First-principles data

formula & case & method & remark & result \\
\hline
gaseous OsI3⁺ & triplet, cation of: osmium triiodide & r2SCAN-D4//ωB97X-D3(BJ) & the singlet is spin-contaminated, so the true gap is probably about twice this & electronic energy of the singlet relative to the triplet 0.27 eV \\
unsupported MgO(100) film (NaCl structure, Fm-3m, 8 cation layers) & 1 adsorbed H$_2$O per face in a 2×2 cell (35 Å²) & one-shot HSE06 on r2SCAN+rVV10 orbitals and geometries & this method missed its lab check; sensitive to the arrangement of H; the k-mesh can miss a band edge & ionisation energy (from the bulk band edge, mean of both faces) 6.33 eV \\